First-principles data

crystal & system & functional & remark & Ga 2p binding energy relative to the average for gallium in the defect-free film [eV] \\
\hline
amorphous InGaZnO4 of low density (4.75 g/cm³) & Ga atom (neighbours O at 1.82, 1.84 and 1.89 Å; H at 1.64 Å; nearest metal In at 3.16 Å; 1.64 Å from the defect) at an O vacancy holding two H (charge 0; as two H on metals; the missing O was bonded to 2 In and 1 Ga; nearest metals Ga at 1.7 Å, In at 2.0 Å, In at 2.4 Å, Ga at 3.3 Å and Zn at 3.8 Å) & r2SCAN ΔSCF & not checked against measurements; a learned potential made the glass & 0.29 \\